When MoCl5 adsorbed on a full inhibitor layer of butanoic acid (bound by nPrCOOH → C4H7O* + O* + ½ H2; 4.0 per nm²), less one molecule per cell, on bare W(110) (1.48 nm² cell) is calculated with r2SCAN+rVV10, the shortest distance from the molecule's Cl to the surface's W is 2.56 Å, the shortest distance from the molecule's Mo to an inhibitor's O is 2.14 Å, the height of the precursor's Mo above the undisturbed layer's top heavy atom is -2.6 Å and the net Bader charge of the adsorbed molecule is -1.22 e.
We ran PBE0-D3(BJ)//ωB97X-D3(BJ) on the gas-phase ion-pair formation e⁻ + MoH2Cl3 → MoHCl3⁺ + H⁻ + e⁻ (remark: not checked against measurements) and found that its thermochemical threshold energy at 0 K is 10.15 eV.